* HfPtGe in Pnma: r2SCAN meta-GGA cell volume per atom 16.8 Å³ per atom